Within DFT-r2SCAN, Ti2Pd3 (C2/m) is found to have a magnetisation of 0.19 T and a spin polarisation at Fermi level of 31 %. monoclinic AgCrF4 (P21/c, No. 14) was studied in r²SCAN+U, where its magnetisation equals 0.45 T.